Simulation summary

formula  space group  case  theory  remark  result
Mg3MnO4  Cmmm  -  PBEsol+SOC  -  highest spin magnetic moment among all atomic sites 4.366 μ_B; largest single-atom μ_orb (magnitude) 0.001 μ_B
hexagonal perovskite rubidium cobalt trichloride(11-20)  P6_3/mmc  10.4-Å-thick slab  r²SCAN+rVV10  doubtful: the run may have ended in a false, metastable or unconverged electronic or spin state  theoretical E_g 0.93 eV
Co2PdNi(11-20)  P-6m2  5.1-Å-thick slab  DFT-HSE06  -  density of states within about 0.2 eV of the Fermi energy 0.217 states/eV per atom; spin polarisation of the electronic states near the Fermi level 9.64 %; highest spin magnetic moment among all atomic sites 2.286 μ_B
Sc2TiB6  P-31m  Zr substituting for Sc, 1 in 12  DFT-HSE06  -  ΔE_sub -0.59 eV
Sc3InAl3N7  Cm  Pb-on-Sc substitution (site 3 of 3), site fraction 1/9  DFT-r2SCAN  doubtful: the cells may differ in a second way, such as a distortion that only some of them made, so their differences needn't come from the stated change  ΔE_sub 8.03 eV
SrCaPt6Ga4  P6/mmm  -  AM05  doubtful  density of states within about 0.4 eV of the Fermi energy 0.242 states/eV per atom
Ta2Nb2Mn  I4/mmm  (110) surface, 8.9 Å film  PET-OMat-S (machine-learned potential)  -  specific surface energy 2.17 J m⁻²
Ti3VFe4  P4/mmm  -  DFT-r2SCAN  doubtful  density of states within about 0.4 eV of the Fermi energy 0.645 states/eV per atom; spin polarisation of the electronic states near the Fermi level -1.00 %; highest spin magnetic moment among all atomic sites 2.296 μ_B
RbCl3(100)  P-1  16.5-Å-thick slab  DFT-r2SCAN  -  E_vac − E_CBM 4.58 eV
1T-hafnium ditelluride  -  Zr-on-Hf substitution, site fraction 1/9  r²SCAN+D3(BJ)  -  lattice constant a 3.974 angstrom; c-axis lattice parameter 6.760 angstrom; ⟨d_NN⟩ (dopant site, 6-fold coordination) 2.902 angstrom; change in cell volume per atom -0.010 %
TaCo4Ga3(100)  I4/mmm  6.1-Å-thick slab  DFT-HSE06  -  magnetic moment 0.61 Bohr magnetons per atom
MoP  P3m1  Pb substituting for Mo, 1 in 18  DFT-PBEsol  -  density of states within about 0.4 eV of the Fermi energy 0.431 states/eV per atom